a-HfO₂ with a surface OH coverage of 6.7 per nm², acetone adsorbed, at a gas pressure of 10 Pa, in a 1.19 nm² simulation cell by transition-state theory on HSE06-D3(BJ)//r²SCAN+rVV10 (remark: not checked against measurements; one patch of a glass that a learned potential made) => log10 θeq of the intact molecule at 250 °C, neglecting reactions -3.3
bare amorphous Al₂O₃ surface, reaction Hf(OtBu)4 → Hf(OtBu)3* + OtBu* (Hf(OtBu)4 = tetrakis(tert-butoxo)hafnium), at a gas pressure of 10 Pa, in a 1.11 nm² simulation cell by transition-state theory on HSE06-D3(BJ)//r²SCAN+rVV10 (remark: r2SCAN+rVV10 missed its lab check on sticking probabilities; an upper limit; crowded by its periodic images; no saddle was found; one patch of a glass that a learned potential made) => log10(net TOF / s⁻¹) at 150 °C, without competing reactions 4.1, log10(net TOF / s⁻¹) at 250 °C, without competing reactions 4.0, log10(net TOF / s⁻¹) at 350 °C, without competing reactions 4.0, log10(net TOF / s⁻¹) at 450 °C, without competing reactions 4.0
Ru(0001), with a quarter layer of O in hcp hollows (2×2), reaction HfCp(NMe2)3 → C11H22HfN3* + H* (by C-H scission, on the surface's metal atoms; HfCp(NMe2)3 = (cyclopentadienyl)tris(dimethylamido)hafnium), 1.01 nm² cell, gas at 10 Pa by transition-state theory on r²SCAN+rVV10 (remark: this method missed its lab check on sticking probabilities; assumes that the H is carried off; crowded by its periodic images; the adsorbed molecule has a nearly broken bond; with estimated vibrations) => log10(net TOF / s⁻¹) at 150 °C, without competing reactions 4.1, log10(net TOF / s⁻¹) at 250 °C, without competing reactions 4.1, log10(net TOF / s⁻¹) at 350 °C, without competing reactions 4.0, log10(net TOF / s⁻¹) at 450 °C, without competing reactions 4.0
methylated amorphous SiO2 (a model of SiOCH), with 2.8 Si-CH3 and 1.4 OH per nm², reaction O-[C3H9Si]* + Al(iBu)3 → O-Al(iBu)2* + [C3H9Si]iBu (Al(iBu)3 = triisobutylaluminium) at a full inhibitor layer of (dimethylamino)trimethylsilane (bound by SiMe3(NMe2) + H* → SiC3H9* + C2H7N; 0.7 per nm²), 1.45 nm² cell, gas at 10 Pa by transition-state theory on HSE06-D3(BJ)//r²SCAN+rVV10 (remark: not checked against measurements; one patch of a glass that a learned potential made; the slab may have a lower form; with estimated vibrations) => log10 of the surface reaction rate constant relative to the adsorbed state, k in s⁻¹, T = 250 °C -6.9
bare Cu(111), reaction HfCp(OMe)3 → Hf(C5H5)(OMe)2* + OMe* (HfCp(OMe)3 = (cyclopentadienyl)trimethoxohafnium) at a full inhibitor layer of butanethiol (bound by BuSH → C4H9S* + ½ H2; 6.1 per nm²), 1.48 nm² cell, gas at 10 Pa by transition-state theory on optB88-vdW//r²SCAN+rVV10 (remark: not checked against measurements; a surface atom is drawn up, over an unknown barrier; from a constrained structure, not a true saddle; the final products' energy is unknown; with estimated vibrations) => log10(net TOF / s⁻¹) at 150 °C, without competing reactions -42.0, log10(net TOF / s⁻¹) at 250 °C, without competing reactions -34.8, log10(net TOF / s⁻¹) at 350 °C, without competing reactions -29.8
clean TiN(100) surface, reaction [C6H6N]* + Ru(chd)(CO)3 → [C6H6N]Ru(chd)(CO)2* + CO (Ru(chd)(CO)3 = tricarbonyl(1,3-cyclohexadiene)ruthenium) at a full inhibitor layer of aniline (bound by aniline → C6H6N* + ½ H2; 4.5 per nm²), less one molecule per cell,, A = 1.78 nm² per cell by rev-vdW-DF2//r²SCAN+rVV10 (remark: not checked against measurements) => reaction energy from the separated reactants to the adsorbed products 1.02 eV
Mo(110)-(2×1)-O (0.5 ML, threefold hollow sites), reaction [C6H6N]* + MoO2Cl2 → Cl* + [C6H6N]MoO2Cl at a full inhibitor layer of aniline (bound by aniline → C6H6N* + ½ H2; 3.9 per nm²), less one molecule per cell,, at a gas pressure of 10 Pa, in a 1.82 nm² simulation cell by transition-state theory on optB88-vdW//r²SCAN+rVV10 (remark: not checked against measurements; a lower path may exist; from a constrained structure, not a true saddle; the top may be a constrained point on the way into the layer; with estimated vibrations) => log10(net TOF / s⁻¹) at 250 °C, without competing reactions -3.5, log10(net TOF / s⁻¹) at 400 °C, without competing reactions 0.8, log10(net TOF / s⁻¹) at 550 °C, without competing reactions 1.2
bare W(110) slab, reaction C8H10N* + H2 → PhNMe2 + H* at a full inhibitor layer of N,N-dimethylaniline (bound by PhNMe2 → C8H10N* + ½ H2; 2.0 per nm²), A = 1.48 nm² per cell by r²SCAN+rVV10 (remark: this method missed its lab check on layers' densities and losses) => Ea from the adsorbed state 0.40 eV, apparent activation energy relative to the separated reactants 0.33 eV, maximum activation energy from any minimum along the reaction path 1.86 eV
amorphous WO3 with 4.1 OH per nm² (a model of tungsten's native oxide), carrying the product of O-H* + MoOCl4 → O-MoOCl3* + HCl, H2 adsorbed, 1.46 nm² cell, gas at 10 Pa by transition-state theory on ωB97M-V//r²SCAN+rVV10 (remark: not checked against measurements; one patch of a glass that a learned potential made; the precursor's own reaction is doubtful; the reference surface relaxed to a lower form) => log10 θeq of the intact molecule at 250 °C, neglecting reactions -7.4